At the HSE06 on r2SCAN geometries level, an O atom (bonded to 2 In, 1 Ga and 1 Zn; 3.81 Å from the defect) at interstitial H (charge -1; as H on metal; nearest metals Zn at 1.6 Å, Zn at 1.7 Å, In at 3.2 Å, In at 3.2 Å and Ga at 3.3 Å) in amorphous InGaZnO4 (a-InGaZnO4) (remark: such values missed their lab check; a learned potential made the glass; usually not the lowest form at this charge) shows a ¹⁷O QCC (C_Q) of 2.61 MHz.